Simulation summary

HSE06 hybrid DFT predicts that Tl<sub>2</sub>PbMnBr<sub>6</sub> (R-3, No. 148) has a computed least direct gap of 3.67 eV and a computed band gap with spin-orbit coupling of 3.19 eV.
r2SCAN meta-GGA gives Cu<sub>4</sub>SnP<sub>10</sub> (R3m, No. 160) a mean electron mass of 0.22 m_e.
r²SCAN+U gives KMnO2 (P2_1/m, monoclinic) an electron density of states mass of 2.7 m_e, an effective density of conduction states at 300 K of 1.1e+20 per cm³, a distance to the next conduction band of its spin of 0.04 eV, a distance to the conduction bottom of the other spin of 0.02 eV, a hole mass of 22 m_e and a hole density of states mass of 12 m_e.
r2SCAN meta-GGA predicts that BaScPd2 (P4/mmm) has a plasma frequency of 4.29 eV, a rms Fermi velocity of 5.89 ×10⁵ m/s, a resistivity times mean free path of 16.9 ×10⁻¹⁶ Ω m², a lowest plasma frequency of 3.45 eV, a highest plasma frequency of 4.66 eV and a resistivity times mean free path along best axis of 14.5 ×10⁻¹⁶ Ω m².
r2SCAN meta-GGA gives Mg<sub>14</sub>AlSb (P-6m2, No. 187) a mean Bader charge (Al) of -3.41 e and a mean Bader charge (Sb) of -2.72 e.
r2SCAN meta-GGA gives CuMgScSe<sub>3</sub> (P2<sub>1</sub>/m, No. 11) a bulk over shear modulus of 3.92, a longitudinal sound speed of 4.06 km/s, a transverse sound speed of 1.77 km/s, a mean sound speed of 2.00 km/s, a Debye temperature of 218 K and a minimum lattice thermal conductivity of 0.57 W/(m K).
r2SCAN meta-GGA predicts that RhAg<sub>2</sub>Zn<sub>5</sub> (I4/mmm, No. 139) (remark: metallic, and in good metals electrons carry most of the heat) has a bulk over shear modulus of 2.73, a longitudinal sound speed of 4.49 km/s, a transverse sound speed of 2.23 km/s, a mean sound speed of 2.50 km/s, a Debye temperature of 305 K and a minimum lattice thermal conductivity of 0.84 W/(m K).
r2SCAN meta-GGA gives OsBe<sub>4</sub>Si (F-43m, No. 216) a mean Bader charge (Os) of -4.87 e, a mean Bader charge (Be) of 1.54 e and a mean Bader charge (Si) of 0.18 e.